DFT results

r2SCAN run on CuAl2 [I4/mcm], interstitial P finished: ΔV_rel, 192-site supercell = 24.5 Å³, minimum interatomic distance between the defect atom and Al = 2.30 Å
PBEsol run on C [Fd-3m], interstitial Au, in the lowest form on its migration path (remark: the same calculation in r2SCAN missed its lab check) finished: V_rel (q = -1, EF = VBM) = 25.4 Å³, Ω_rel for q = -1 with EF at the conduction-band minimum = 24.6 Å³
r2SCAN run on monoclinic HfO2 [P21/c], Te on O's site, in its lowest form at each charge (remark: not checked against measurements) finished: Ω_rel at q = 0 = 13.2 Å³, formation energy sensitivity to equibiaxial tensile strain in the (001) plane for the defect with charge 0, ∂E_form/∂ε = -476 meV/%, strain coefficient of the formation energy for uniaxial stress along [100], tension positive, charge state q = 0 = -81 meV/%
r2SCAN run on zinc-blende GaAs [F-43m], As on Ga's site, in its lowest form at each charge finished: V_rel (q = +2, EF = VBM) = 7.6 Å³, Ω_rel for q = +2 with EF at the conduction-band minimum = 43.1 Å³, strain derivative of the defect formation energy, dE_f/dε, for biaxial tension in the (001) plane, q = +2, EF at the VBM = -40 meV/%, strain sensitivity of the charged-state formation energy at the VBM, q = +2, uniaxial tensile stress along [110], signed per unit tensile strain = -19 meV/%
r2SCAN run on HfZrO4 [Pc], Si on Hf's site next to interstitial H, an ordered alloy, in its lowest form at each charge (remark: not checked against measurements) finished: V_rel (q = +1, EF = VBM) = -1.2 Å³, Ω_rel for q = +1 with EF at the conduction-band minimum = 0.9 Å³, strain derivative of the defect formation energy, dE_f/dε, for biaxial tension in the (001) plane, q = +1, EF at the VBM = -1 meV/%, strain sensitivity of the charged-state formation energy at the VBM, q = +1, uniaxial tensile stress along [100], signed per unit tensile strain = -106 meV/%
DD-r2SCAN run on elemental silicon, B-Al pair (B_{Si}–Al_{Si}), in its lowest form at each charge finished: Ω_rel at q = 0 = -11.0 Å³, formation energy sensitivity to equibiaxial tensile strain in the (001) plane for the defect with charge 0, ∂E_form/∂ε = 86 meV/%, strain derivative of the defect formation energy for uniaxial stress along [110] (tensile strain positive), charge state 0, minimum over defect orientations = -2 meV/%, highest slope of formation energy vs. tensile strain among defect orientations, uniaxial stress along [110], charge 0 = 83 meV/%
HSE06 run on β-trisilicon tetranitride, Si-site B, in its lowest form at each charge (remark: not checked against measurements) finished: V_rel (q = -1, EF = VBM) = -7.1 Å³, Ω_rel for q = -1 with EF at the conduction-band minimum = -9.3 Å³, strain derivative of the defect formation energy, dE_f/dε, for biaxial tension in the (001) plane, q = -1, EF at the VBM = 187 meV/%, strain sensitivity of the defect formation energy under [100] uniaxial tensile stress, signed minimum over orientations (q = -1, Fermi level at VBM) = 51 meV/%, strain coefficient of the formation energy (tension positive) for uniaxial loading along [100] with free lateral relaxation, most positive over orientations, charge -1, Fermi level at EV = 60 meV/%
r2SCAN run on monoclinic zirconium(IV) oxide, interstitial Li atom, in the lowest form on its migration path (remark: a rival form or path lies close; not checked against measurements) finished: V_rel (q = +1, EF = VBM) = 2.3 Å³, Ω_rel for q = +1 with EF at the conduction-band minimum = 2.5 Å³